DFT results

r2SCAN gives a dilute solid solution of chromium in AuCu3-type ScIn3 a heat of solution of Cr on In's site of 0.19 eV, a heat of solution of Cr on In's site at saturation of 0.19 eV, a change of volume by one atom of Cr on In's site of -10.3 Å³ and a binding energy of Cr on In's site with a vacancy of -0.04 eV.